crystal & symmetry & case & method & result \\
\hline
L12 PtPd$_3$ & - & - & PBE & near-Fermi-level density of states (DOS, window half-width ≈ 0.2 eV) 1.993 states/eV per atom; ⟨v$_F$⟩ 2.636 10⁵ m/s; isotropic shear modulus μ (Hill approximation) 51.68 GPa; Hill-averaged Young's modulus 142.1 GPa; elastic stiffness coefficient c$_{11}$ 231.8 GPa; elastic stiffness coefficient c$_{12}$ 168.3 GPa \\
TaNbAsP & Imm2 & +4.5% shear strain between [001] and [010] & rev-vdW-DF2 & energy difference ΔE with respect to the unstrained lattice 11.14 meV/atom; τ$_{shear}$ 4.787 GPa \\
AuCu$_3$Sn$_4$ & C2 & - & PET-MAD-S 1.6 (machine-learned potential) & isotropic shear modulus μ (Hill approximation) 26.76 GPa; Hill-averaged Young's modulus 72.55 GPa; ν$_{VRH}$ 0.355; longitudinal sound velocity v$_l$ (polycrystalline) 3.632 km s⁻¹; transverse elastic wave velocity in the polycrystal 1.720 km s⁻¹; θ$_D$ from the mean sound velocity 213.0 K \\
PbCdSe$_2$ & R$\bar{3}$m & - & HSE06 & computed bandgap energy 1.02 eV \\